Calculated properties

* a-In–Ga–Zn–O with cation ratio In:Ga:Zn = 3:1:2, O atom (of a hydroxyl; neighbours Zn at 2.09 Å (which has 5 O), In at 2.21 Å (6 O), In at 2.39 Å (6 O); H at 0.972 Å; 0.97 Å from the defect) at interstitial H (charge -1; as a hydroxyl; nearest metals In at 2.5 Å, In at 2.6 Å, Zn at 2.6 Å, Zn at 2.7 Å and Zn at 2.7 Å): HSE06 on r2SCAN geometries (remark: such values missed their lab check; a learned potential made the glass; metals trap two of the electrons, and in HSE06 such forms are almost never as stable as charge +1; includes a lasting rearrangement of the glass) nuclear quadrupole coupling constant C_Q of ¹⁷O -5.53 MHz, ηQ 0.84
* LiNbO3-type LiTaO₃, gold interstitial defect: DFT-r2SCAN (remark: this charge state isn't settled) minimum Au–O interatomic distance in charge state 0 2.17 Å
* H-terminated Si(001)-(2×1) except at the reaction site, reaction GeCl4(g) → GeCl3* + Cl* (dissociative adsorption) at neighbouring atoms of two dimers in one row (bare Si and bare Si), surface cell area 2.36 nm²: transition-state theory on r2SCAN+rVV10 (remark: this method missed its lab check on barriers; a lower path may exist) log10(k/s⁻¹) from the adsorbed state at 800 °C 11.7, log10(k/s⁻¹) from the adsorbed state at 1000 °C 11.8
* bare GaN(101̄0) surface, Cl atom (bonded to Hf, and to Ga of the surface; one of 4 alike) of intact adsorbed HfCl4, at a coverage of 1.01/nm²: r2SCAN+rVV10 bond distance R(Cl–Hf) 2.58 Å, bond length between adsorbate Cl and surface Ga 2.44 Å, Δz above the uppermost heavy atom of the adsorbate-free surface 2.1 Å
* Ge(111), with one H on each top Ge atom, etch step Cl2(g) → Cl (on a further Ge) + Cl (on a further Ge), with the surface's Ge-Ge and Ge-Ge parted, and Ge-H formed (the first reaction of Cl2 near the Ge-Ge back bond of (*Ge)2GeCl2; once the site has reacted with 1 HCl), 1.25 nm² cell: HSE06-D3(BJ)//r2SCAN+rVV10 (remark: not checked against measurements) energy of adsorption before reaction (negative = favourable) -0.28 eV, E_rxn (product minus isolated reactants) -0.84 eV
* a-GaZnO (Ga:Zn = 1:1), O atom (bonded to 2 Ga and 1 Zn; 3.35 Å from the defect) at an O vacancy (charge +2; the missing O was bonded to 1 Ga and 2 Zn; nearest metals Zn at 2.5 Å, Zn at 2.5 Å, Ga at 2.8 Å, Ga at 3.1 Å and Ga at 3.4 Å): HSE06 on r2SCAN geometries (remark: such values missed their lab check; a learned potential made the glass; includes a lasting rearrangement of the glass) nuclear quadrupole coupling constant C_Q of ¹⁷O 3.81 MHz
* a-InGaO (In:Ga = 2:1), In atom (bonded to 6 O at 2.01 to 2.32 Å), pristine, quenched model 6: HSE06 on r2SCAN geometries (remark: such values missed their lab check, which had only other elements; a learned potential made the glass) C_Q (e²qQ/h) of ¹¹⁵In -388 MHz
* an extra Ni atom in amorphous MgSiO3, charge +1, Fermi level at mid-gap, mean over cells' lowest sites: DFT-r2SCAN (remark: not checked against measurements; a learned potential made the glass; the glass settled further in some cells) dissolution energy relative to bulk Ni 1.29 eV, solution energy relative to a free Ni atom -3.30 eV
* wurtzite AlN, complex of carbon on the nitrogen site and yttrium on the aluminum site, in the q = +3 charge state: DFT-r2SCAN (remark: such values missed their lab check, which had only other elements; an unsure alignment) initial-state Al 2p core-level binding energy shift relative to the pristine crystal for an atom 2.3 Å from the defect center 1.20 eV, initial-state Al 2p core-level binding energy shift relative to the pristine crystal for an atom 2.5 Å from the defect center 1.80 eV, initial-state Al 2p core-level binding energy shift relative to the pristine crystal for an atom 2.7 Å from the defect center 2.10 eV, initial-state Al 2p core-level binding energy shift relative to the pristine crystal for an atom 3.4 Å from the defect center 1.66 eV, initial-state Al 2p core-level binding energy shift relative to the pristine crystal for an atom 3.8 Å from the defect center 1.59 eV, initial-state Al 2p core-level binding energy shift relative to the pristine crystal for an atom 5.2 Å from the defect center 1.83 eV
* (100) facet of HfF₄, ligand transfer F* + SiHCl(CH3)2 → Cl* + SiHF(CH3)2, which hands Cl to a top Hf atom (originally bonded to 6 F), surface unit cell of 1.52 nm²: RPBE//r2SCAN+rVV10 (remark: not checked against measurements) relative energy of the most stable bound configuration found, referenced to the separated reactants 0.01 eV, energy of the separated products relative to the most strongly bound state found 0.01 eV
* C-doped BAs (F-43m, 3.12% of B sites substituted, 1.1×10²¹ cm⁻³), periodically doped with neutral impurities, r2SCAN cell parameters from before doping, excluding SOC: DFT-r2SCAN (remark: the same calculation in HSE06 missed its lab check) theoretical energy gap change of the dopant-free host with an equal number of excess electrons in a homogeneous neutralizing background -0.010 eV, optical effective mass m*_opt of the dopant-free host with as many extra electrons and a uniform neutralizing background 0.372 m0, unscreened plasma frequency of the undoped host with the same number of electrons in a jellium background 2.06 eV
* elementary step AlH(CH₃)₂* → AlH(CH₃)* + CH₃* on Al₃Sc(111) (Al/Sc termination) precovered with 4.3 N(CH₃)₂ per nm², 1.16 nm² surface supercell: optB88-vdW//rev-vdW-DF2 (remark: the same calculation in rev-vdW-DF2 missed its lab check on clean surfaces' barriers; the layer rearranges into a higher form than its reference, and a lower one may exist; the barrier may be far too high, as the path may not begin at the reactant's lowest pose; the surface itself rearranges) Ea,rev (from separately adsorbed products) 1.57 eV
* an O vacancy with added H and F near the interface of SiO2 on Si0.75Ge0.25(001) strained to Si, 0.3 Å into the Si0.75Ge0.25 from interface 1: TASK (remark: one site in one model; shallow levels aren't counted) charge state stable throughout the band gap of Si₀.₇₅Ge₀.₂₅ 0.00 e
* bare bixbyite Y2O3(111), F atom (in F5Mo; bonded to Mo, and to Y of the surface) of reacted MoF6 (split into F5Mo (on O and Y) and F (on Y)), coverage 0.52 per nm²: r2SCAN ΔSCF on r2SCAN+rVV10 geometries (remark: its lab check passed, but had no case like this; other products may be lower; less sure, as electrons probably drifted into a level that the hole pulls down) F 1s binding energy (referenced to the vacuum level of the adsorbate-free surface, calibrated to one measured line) 690.34 eV
* Ga-doped polar orthorhombic ZrO₂ (Pca2₁) with Ga on 6.25% of cation sites and charge-compensating vacancies on 1.56% of O sites, in-plane lattice fixed to the polar phase's (001) plane at +2% biaxial strain, most stable orientation of this phase, one Zr₃₀Ga₂O₆₃ special quasirandom structure: r2SCAN+rVV10 effective number of nearest neighbors of Ga 4.8, mean Ga bond length 1.962 Å, effective number of nearest neighbors of Zr 6.4, mean Zr bond length 2.144 Å, effective number of nearest neighbors of O 3.2, mean O bond length 2.132 Å
* a-InZnO (In:Zn = 2:1), O atom (bonded to 3 In; 2.01 Å from the defect) at interstitial H (charge -1; as a hydroxyl; nearest metals Zn at 2.5 Å, Zn at 2.7 Å, In at 2.7 Å, In at 3.0 Å and In at 3.0 Å): HSE06 on r2SCAN geometries (remark: such values missed their lab check; a learned potential made the glass; the structure isn't a minimum in HSE06; it may ionize in a larger cell; metals trap two of the electrons, and in HSE06 such forms are almost never as stable as charge +1; includes a lasting rearrangement of the glass) nuclear quadrupole coupling constant C_Q of ¹⁷O 3.91 MHz